## NaMnP (space group P4/nmm)
r²SCAN+rVV10 results
net magnetization: 0.00 μB per atom

## YNiP (space group P63/mmc)
PBE results
net magnetization: 0.00 μB per atom

## potassium lead antimonide (K3PbSb3) (space group Cm, no. 8)
r²SCAN+rVV10 results
net magnetization: 0.00 μB per atom

## LaRuBe intermetallic (space group P4/nmm, no. 129)
r²SCAN+rVV10 results
net magnetization: 0.00 μB per atom

## La3RuSn6 (space group Cmcm)
r2SCAN results
net magnetization: 0.00 μB per atom

## barium bismuth hydride (Ba2BiH) (space group R-3m, no. 166)
r2SCAN results
net magnetization: 0.00 μB per atom

## Br1 H3 Sr2 (space group P-3m1, no. 164)
r²SCAN+rVV10 results
net magnetization: 0.00 μB per atom

## titanium platinum beryllium antimonide (Ti3Pt3BeSb2) (space group P3m1, no. 156)
r2SCAN results
net magnetization: 0.00 μB per atom

## Ag1 As2 O6 (space group P3112, no. 151)
r2SCAN results
net magnetization: 0.00 μB per atom

## zirconium ruthenium germanide (ZrRuGe) (space group P4/nmm, no. 129)
r2SCAN results
net magnetization: 0.00 μB per atom

## ordered K1.5Li0.5CuAs (space group C2/m, no. 12)
HSE06 results
net magnetization: 0.00 μB per atom

## cesium lead arsenide (CsPbAs) (space group P63mc, no. 186)
r²SCAN+rVV10 results
net magnetization: 0.00 μB per atom